formula, space group, system, theory, theoretical band gap [eV]
BiZn3I3, "Pm, #6", keeping the Zn3SbI3 lattice, PBEsol+U, 0.33
AgCuCa10, "I4/mmm, #139", ε_biax = -1.2% in the (110) plane, HISS, 0.00